Calculated properties

We ran r2SCAN on Hg4MgSe4Te (Imm2, #44) and found that its volume is 30 Å³/atom.
When C15b Cu5Zr is calculated with PBEsol, the energy of formation is -0.1 eV/atom.
When MgZn4Se3Te2 (R3m) is calculated with PBEsol (remark: doubtful), the mean electronic relative permittivity is 7.548, the mean lattice thermal conductivity at 300 K is 8.283 W/(m K), the lattice thermal conductivity across the c axis at 300 K is 9.589 W/(m K), the lattice thermal conductivity along the c axis at 300 K is 5.671 W/(m K), the mean lattice thermal conductivity at 300 K with a single isotope of each element is 8.586 W/(m K) and the long-wavelength refractive index (mean over directions) is 2.747.
We ran HSE06 on Bi2In2STe5 (R3m) and found that its computed band gap is 0.5 eV.
When MgAg2SiSe2S2 (Pc) is calculated with r2SCAN, the mean electronic relative permittivity is 5.664 and the long-wavelength refractive index (mean over directions) is 2.380.
When ordered ZnS0.2Te0.8 (R3m, #160) is calculated with PBEsol, the hole mass (harmonic mean over directions) is 0.196 m_e, the shear modulus (Hill average) is 24.86 GPa, the Young's modulus (Hill average) is 64.58 GPa, the elastic constant C11 is 91.05 GPa and the elastic constant C12 is 36.40 GPa.
When BaFMgSb (P4/nmm, #129) is calculated with r2SCAN, the energy of formation is -2.2 eV/atom.
We ran r2SCAN on BeCu2Cl4 (beryllium copper chloride) (I-42m, #121) (at p = 16 GPa) (remark: without LO-TO splitting) and found that its top optical phonon is 628 cm-1.
We ran HSE06 on β1-AlCu3 (Fm-3m, #225) (uniaxial strain ∥ [001]: +2%, transverse dimensions constant) (remark: without LO-TO splitting) and found that its top optical phonon is 271 cm-1.
We ran PBEsol on the Ni-Pt-Au compound NiPt2Au9 (C2/m, #12) and found that its energy of formation is 0.0 eV/atom.
We ran PET-OMat-S+D3(BJ) (machine-learned potential) on Ag2GeHgS3Se (Cm, #8) and found that its bulk modulus is 46 GPa.
When CuAu-ordered copper aluminium diselenide is calculated with rSCAN (remark: doubtful: it includes the strain energy of another functional's geometry), the energy of formation is -0.8 eV/atom.
We ran PBEsol on SrCaY2Au4Zn4 (C2/m) (remark: doubtful: the average over energy may be far from the value at the Fermi level itself, and can even change the other way) and found that its density of states within about 0.4 eV of the Fermi level is 0.623 states/eV per atom.
When AlAsGaSb (Pmm2, #25) (ε_biax = -0.8% in the (001) plane) is calculated with PBEsol, the energy relative to the unstrained cell is 1.003 meV/atom and the mean in-plane stress, positive in tension is -0.777 GPa.
We ran r2SCAN on the Li-Lu-Zn compound LiLuZn (P-62m, #189) and found that its energy of formation is -0.2 eV/atom.
When LaZn2GaAl (Imm2) is calculated with PBEsol+SOC, the computed band gap is 0.0 eV.